Computed values

Q: What does r²SCAN+rVV10 give for the band of the bend of SiH bonded to three Si (10 modes per cell) at the reacting site before the step Si-H* + MoO2Cl2 → Si-MoO2Cl* + HCl on H/Si(110) at 1 ML coverage (one H atop each surface Si) (1.3 nm² cell)?
A: The intensity-weighted mean harmonic frequency is 626 cm⁻¹ and the harmonic band position after H → D exchange is 467 cm⁻¹.